DFT results

With LAK ΔSCF on r2SCAN geometries, we obtain for a Ga atom (neighbours O at 1.82, 1.82 and 1.91 Å; H at 1.58 Å; nearest metal Zn at 2.96 Å; 1.58 Å from the defect) at an O vacancy holding one H (charge +1; as H on metal; the missing O was bonded to 1 In, 2 Ga and 1 Zn; nearest metals Ga at 1.9 Å, Ga at 2.2 Å, In at 2.3 Å, Zn at 2.5 Å and Ga at 3.0 Å) in underdense amorphous InGaZnO4 of density 4.75 g/cm³ (remark: not checked against measurements; a learned potential made the glass; without the cell's charged background, about 0.2 eV higher per unit of positive charge) a Ga 2p chemical shift in binding energy, referenced to the average of all Ga sites in the defect-free film of 0.18 eV.